compound & space group & system & method & remark & axial ⁹¹Zr hyperfine coupling b (A∥ = a + 2b) [MHz] \\
\hline
monoclinic zirconia & P21/c & V_O–Cl_O complex, charge -2, spin 1/2, on the O site with 4 Zr at a mean 2.21 Å and the O site with 3 Zr at a mean 2.09 Å, about C1 symmetry, nucleus: Zr with 6 O at 2.08 to 2.28 Å, 3.28 Å from the atom with the most spin & DD-PBE0 on HSE06 geometries & hardly checked against measurements for such a metal; the orbital term is left out, and may be large; the isotropic part lacks core polarization & 4.26 \\